Computed values

When the vacancy-carbon pair (V_Ru–Cᵢ) in Al₃Ru₂ in I4/mmm is calculated with r²SCAN + defect scattering theory (remark: not checked against measurements; only metastable, as the same atoms are lower as a pair), the isotropic average of the dilute-limit defect resistivity per at.% is 71.1 μΩ cm per at.%, the residual resistivity increase per at.% of defects along [100], dilute limit is 42.9 μΩ cm per at.% and the Δρ_0,c per at.% in the dilute limit is 128 μΩ cm per at.%.